Compound; Symmetry; Functional; Remark; Result
K5RhO4; Pmmn; r²SCAN; -; volume 17.9 Å³/atom
In4PdCa5; P4/mmm; r²SCAN; -; "permittivity at 633 nm (ε1) -11; permittivity at 633 nm (ε2) 9.6"
NpK2O2Br4; C2/m; r²SCAN+U; -; formation energy -2.07 eV/atom
LiNiP4O12; Cc; r²SCAN+U; -; formation energy -2.20 eV/atom
FeH2Cl2; Cccm; r²SCAN+U+rVV10 shifted to the HSE06 gap; -; "refractive index at long wavelengths 1.68; electronic permittivity 2.82; refractive index at 589 nm 1.71; birefringence at long wavelengths 0.034; birefringence at 589 nm 0.038; Abbe number 32"
C28H24N2O2S; C2; r²SCAN + spin-orbit coupling; -; r2SCAN gap with the coupling 3.77 eV
PdSmSb; P6_3/mmc; r²SCAN; -; "plasma frequency 1.81 eV; rms Fermi velocity 2.77 ×10⁵ m/s; resistivity times mean free path 60.9 ×10⁻¹⁶ Ω m²; lowest plasma frequency 1.19 eV; highest plasma frequency 2.05 eV; resistivity times mean free path along best axis 51.7 ×10⁻¹⁶ Ω m²"
InHf2N; R-3m; r²SCAN; -; "shear modulus 85.3 GPa; Young's modulus 216 GPa; Poisson ratio 0.26; density 12 g/cm³; hydrostatic bulk modulus 152 GPa; universal anisotropy index 0.48"
Li2AgPaS4; P2/m; r²SCAN; -; formation energy -1.38 eV/atom
Pd2LaSr; P2_1/m; r²SCAN; -; resistivity times mean free path along worst axis 22.5 ×10⁻¹⁶ Ω m²
Pd3P2Se6S2; P-3m1; r²SCAN+rVV10; -; "electron mass (in the ab plane) 0.35 m_e; electron mass (along c) 1.6 m_e"
SnHfS3; Pnma; HSE06; -; calculated band gap 1.67 eV
In8Ag4Sr; I4/mmm; r²SCAN; -; "unscreened plasma energy of free electrons 5.26 eV; lowest plasmon 10.80 eV; plasmonic quality −ε1/ε2 at 633 nm 0.95; sunlight absorbed by an opaque piece 22 %; daylight through a 10 nm film 16 %; width of hyperbolic range 0.00 eV"
Sn2GaFe3; P6/mmm; r²SCAN; -; "electrons per atom (filled shells, Fe 3d) 6.8; band centre from the Fermi level (filled shells, Fe 3d) -2.73 eV; electrons per atom (filled shells, Ga 4s) 1.4; band centre from the Fermi level (filled shells, Ga 4s) -6.45 eV; electrons per atom (filled shells, Ga 4p) 2.2; band centre from the Fermi level (filled shells, Ga 4p) -3.09 eV"
Ni6(P3O10)(P2O7)2; P21/m; r²SCAN+U; -; formation energy -2.07 eV/atom
Co6Sc12Si; Im-3; r²SCAN; -; volume 18.5 Å³/atom
Ag2YTbSe4; Cmm2; HSE06; 4f levels left out; calculated least direct gap 1.82 eV
C4H8AgNO4S2; P2_1/c; r²SCAN+rVV10; -; "elastic constant (C11) 25.3 GPa; elastic constant (C12) 17.4 GPa; elastic constant (C13) 13.1 GPa; elastic constant (C22) 50.1 GPa; elastic constant (C23) 16.4 GPa; elastic constant (C33) 22.5 GPa"
RuNb2Hf2; I4/mmm; r²SCAN; -; states at the Fermi level 0.97 per eV per atom
AgCsCl4; C2/c; HSE06; -; "calculated least direct gap 2.19 eV; calculated band gap with spin-orbit coupling 2.12 eV"
MgPd2In3; Cmcm; r²SCAN; -; "absorption of a small sphere in water (400 to 700 nm) 18 μm²/μm³; absorption of a small sphere in water (700 to 1350 nm) 3.9 μm²/μm³"
Bi2EuO4Br; P4/mmm; r²SCAN; -; "hole mass (in the ab plane) 4.4 m_e; hole mass (along c) 12 m_e"
C11H10N2O2; Cc; r²SCAN+rVV10; -; volume 9.3 Å³/atom
MnCr3Zr2; C2/m; r²SCAN; -; elastic constant (C46) -0.6 GPa
Sr2Au2Sn; C2/c; r²SCAN; -; "interband ε2 (3 eV) 6.2; interband ε2 (5 eV) 5.4"
BeAg2GeO4; I-4; r²SCAN + spin-orbit coupling; -; "valence spin splitting 32 meV; conduction spin splitting 0.00 meV"
PtAu2Sn8; C2/m; r²SCAN; -; "width of hyperbolic range 0.00 eV; mean interband ε2 from 800 to 2500 nm 71"
SrMg2MnSe4; Cmcm; r²SCAN; -; "field gradient Vzz (Sr) -2.40 ×10²¹ V/m²; field gradient's asymmetry (Sr) 0.66; quadrupole coupling size (Sr) 17.7 MHz; highest NQR line (Sr) 2.84 MHz; field gradient Vzz (Mg) 0.60 ×10²¹ V/m²; field gradient's asymmetry (Mg) 0.30"
Rh4InLiO8; F-43m; r²SCAN; -; "mean Bader basin volume (Li) 3.5 Å³; mean Bader basin volume (In) 15.4 Å³; mean Bader basin volume (Rh) 11.9 Å³; mean Bader basin volume (O) 11.9 Å³"
Sr2Au4GeSi3; P-4m2; r²SCAN; -; "wavelength (dip in reflectance) 420 nm; reflectance (dip in reflectance) 43 %"
Fe4O3F5; Cmcm; r²SCAN+U; -; "hole mass (along c) 5.3 m_e; hole mass (along a) 23 m_e"
Co8HfY3; R3m; r²SCAN; -; "states at the Fermi level per eV per atom of its element (Y 4d) 0.37; states at the Fermi level per eV per atom of its element (Hf 5d) 0.61; states at the Fermi level per eV per atom of its element (Co 3d) 0.68"